Simulation summary

compound  symmetry  case  theory  remark  result
Tl6AlGaPtO8  F-43m, #216  -  HSE06 hybrid DFT  -  calculated lowest direct bandgap 1.677 eV; directionally averaged hole effective mass (harmonic mean) 1.409 m0
ZrRuSi  P-62m  +3.6% shear strain between [1-100] and [0001]  PET-OMAD-S (machine-learned potential)  -  E_strain 7.356 meV per atom; stress in shear 4.198 GPa
sodium niobium oxide  Pm-3m, #221  8 GPa  v2-sregTM  doubtful  directionally averaged hole effective mass (harmonic mean) 1.553 m0
K2MgGeS4  I-42m, #121  -  DFT (PBEsol)  -  formation enthalpy -1.1 eV per atom
MnPd8  I4/mmm, #139  ferromagnetic  HSE06 hybrid DFT  -  net magnetization 0.8 Bohr magnetons per atom
Sn2ZrGe3Se12  P1, #1  -  MACE-MPA-0 (machine-learned potential)  -  B_0 12 GPa
LaCdPO  R-3m  -  MACE-MPA-0 (machine-learned potential)  without LO-TO splitting  ω_max(Γ) 426 cm^-1
CoIn  Pm-3m, #221  -  vdW-DF-cx  -  net magnetization 0.1 Bohr magnetons per atom